First-principles data

crystal	symmetry	case	method	remark	result
Ge2BiSbSe5	Cm	-	DFT-LDA	-	formation energy from the elements -0.2 eV per atom
In4GaAl3P8	Cm	Tl substituting for Al (site 2 of 2), 1 in 6	HSE06 hybrid DFT	-	calculated maximum bandgap in the neighbourhood of the Fermi energy 1.958 eV; calculated energy gap between occupied and unoccupied states 1.958 eV
Na4C4PN3	Fmm2	-	r2SCAN meta-GGA	doubtful	orientationally averaged effective hole mass (harmonic average) 3.793 m_e
LuTeH (11-20) surface	P-6m2	9.6 Å thick	r2SCAN meta-GGA	-	ionization potential 5.0 eV
CaMg3Zn	P21/m	(010) surface, 8.5 Å film	HISS	-	calculated band-gap energy 0.0 eV
Ag2AlTe3 (010) surface	Cc	6.6 Å thick	r2SCAN meta-GGA	-	mean nearest-neighbour (NN) spacing 2.628 Å; extent of the slab's atomic coordinates along the surface normal 5.080 Å; separation of the closest pair of atoms 2.569 Å
MgTi5	P-6m2	-	DFT-LDA	-	N(E) within ~0.4 eV of E_F 1.296 states/eV per atom
Ca2TeF2	I4/mmm	point defect Na_Ca, 1 in every 10 substituted	HSE06 hybrid DFT	-	calculated maximum bandgap in the neighbourhood of the Fermi energy 2.158 eV; calculated energy gap between occupied and unoccupied states 0.000 eV
Ba2Pt6BGe	R-3m	-	DFT (PBEsol)	-	lattice parameter along the a axis 5.965 Å; unit cell dimension c 18.39 Å
Al2B3N5	I-4m2	point defect In_B (site 2 of 2), doped with 16.7% indium	HSE06 hybrid DFT	-	calculated maximum bandgap in the neighbourhood of the Fermi energy 3.740 eV; calculated energy gap between occupied and unoccupied states 3.740 eV
HfMoGe (001) surface	Pnma	12.4 Å thick	DFT (PBEsol)	-	work function Φ 4.4 eV
CoAs2O6	P-31m	(10-11) surface, 12.1 Å film	r²SCAN+rVV10	not the ground state	ionization potential 6.8 eV